DFT results

TiZrC2 (R-3m)
functional: GGA-PBE
mean density of states in a window of roughly ±0.2 eV centred on EF: 0.155 states/eV per atom
mean Fermi speed: 5.491 10⁵ m/s
ħω_p (directional average): 3.389 eV
bare in-plane plasma frequency ωp,ab: 3.304 eV
ħω_p,c: 3.552 eV
direction-averaged ρλ: 26.61 10⁻¹⁶ Ω m²

trigonal NiCo₂Si₆ (#164), [1-100], [11-20] shear strain component = +1.8%
functional: optB88-vdW
mean density of states in a window of roughly ±0.2 eV centred on EF: 0.250 states/eV per atom
energy difference ΔE with respect to the unstrained lattice: 0.956 meV per atom
stress in shear: 1.326 GPa

rhombohedral ordered Sn₀.₁₂₅Ge₀.₈₇₅ (#146), under biaxial strain of +2.4% in the (0001) plane
functional: SCAN
mean density of states in a window of roughly ±0.2 eV centred on EF: 0.281 states/eV per atom

InGaAsBi (Pmm2)
functional: LDA (VWN)
remark: doubtful
mean density of states in a window of roughly ±0.2 eV centred on EF: 0.094 states/eV per atom

VB2 (P6/mmm), on the lattice of TiB2
functional: optB88-vdW
mean density of states in a window of roughly ±0.2 eV centred on EF: 0.545 states/eV per atom
mean Fermi speed: 3.993 10⁵ m/s

trigonal Sn₃Ge₄C (#156), under biaxial strain of -0.75% in the (10-10) plane
functional: LDA
remark: doubtful
mean density of states in a window of roughly ±0.2 eV centred on EF: 0.085 states/eV per atom

orthorhombic CsB₂C₆ (#38), under uniaxial strain of +0.8% in the [010] direction
functional: WC
remark: doubtful: the k-mesh, or the interpolation on it, may be too coarse
mean density of states in a window of roughly ±0.2 eV centred on EF: 0.235 states/eV per atom

rhombohedral PbAg₂Ba (#166)
functional: GGA-PBEsol
mean density of states in a window of roughly ±0.2 eV centred on EF: 0.310 states/eV per atom
mean Fermi speed: 6.776 10⁵ m/s